crystal & system & theory & remark & transition-state Bader charge of the reacting W atom [e] & transition-state Bader charge of the reacting Si atom [e] & transition-state Bader charge of the reacting N atom [e] \\
\hline
clean (110) facet of W & reaction SiMe2(NMe2)2 → SiMe2(NMe2)* + NMe2* (SiMe2(NMe2)2 = bis(dimethylamino)dimethylsilane), A = 1.13 nm² per cell & r2SCAN+rVV10 & crowded by its periodic images & 0.05 & 2.03 & -1.21 \\